Calculated properties

A15 Nb3Rh, +2% (111) biaxial strain, out-of-plane dimension fixed by DFT-HSE06 => D(E) averaged from about 0.2 eV below to about 0.2 eV above EF 0.393 states/eV per atom, E_strain 20.00 meV per atom, average in-plane stress (tensile positive) 9.104 GPa
Sc2GaSi2 [P4/mbm] by DFT-PBEsol => elastic constant C33 183.8 GPa, elastic constant C44 93.29 GPa, Poisson's ratio (Voigt–Reuss–Hill average) 0.226, longitudinal acoustic velocity (polycrystalline average) 6.743 km s⁻¹, polycrystalline transverse sound velocity 4.013 km s⁻¹, Debye temperature (elastic) 515.3 K
monoclinic Na2S5 [#12] by DFT-PBEsol => wavenumber of the lowest-lying optical phonon at the Brillouin zone centre (negative if imaginary) -76.17 cm-1
orthorhombic MgGaAl [#74] by WC => D(E) averaged from about 0.2 eV below to about 0.2 eV above EF 0.372 states/eV per atom